DFT results

formula & space group & case & functional & remark & result & measured \\
\hline
Ru3Ga2Sb2 & C2/m & - & PET-OMat-S (machine-learned potential) & - & min. optical phonon freq. at Γ (imag. as negative) 69.84 1/cm & - \\
In4PAsSb2 & R3m & -1% biaxial strain in the (0001) plane & PBEsol & - & E(ε) − E(0) 1.970 meV per atom; ⟨σ∥⟩ (tension positive) -1.033 GPa & - \\
Ge2Y2Te5 & P-3m1 & +1.5% biaxial strain in the (0001) plane & rVV10 & - & ε⊥ (normal to the (0001) plane) -1.146 % & - \\
NaLiCl2 & P4/mmm & -3% biaxial strain in the (001) plane & PBE & - & volume 19.5 Å³/atom & - \\
YLuO3 & R32 & -1% biaxial strain in the (11-20) plane & PBE & - & E(ε) − E(0) 2.257 meV per atom; ⟨σ∥⟩ (tension positive) -2.313 GPa & - \\
LaLuO3 & P3m1 & +0.75% biaxial strain in the (0001) plane & PBEsol & without LO-TO splitting & highest Γ-point phonon frequency 529 1/cm & - \\
Hf2ZrTiN4 & Pmm2 & - & MACE-MPA-0 (machine-learned potential) & - & volume 11.4 Å³/atom & - \\
InBi & Pmmn & -1% biaxial strain in the (001) plane & r2SCAN+D4 & doubtful & Fermi velocity averaged over the Fermi surface 11.10 10⁵ m/s & - \\
RuAl2 & I4/mmm & +0.5% biaxial strain in the (001) plane & PBE & - & volume 14.1 Å³/atom & - \\
Ge5SiP6 & - & two-dimensional (2D) nanosheet, +4.8% biaxial strain in its plane & PBE & - & electron affinity χ 4.38 eV & - \\
SnGe4 & R3m & -1.2% biaxial strain in the (010) plane & GFN1-xTB (tight binding) & - & E(ε) − E(0) 2.506 meV per atom; ⟨σ∥⟩ (tension positive) -1.298 GPa & - \\
alpha-ZrSi & Pnma & - & PBE+D2 & - & heat of formation -0.95 eV atom⁻¹ & formation enthalpy = -35.3 kcal/mol (B27, 298 K) \\